{"compound": "CsGaSe2-mC64", "method": "hybrid DFT (HSE06)", "volume [Å³ per atom]": 32.8}
{"compound": "monoclinic AgBO2", "space_group": "Cc, no. 9", "method": "DFT (r2SCAN)", "volume [Å³ per atom]": 14.3}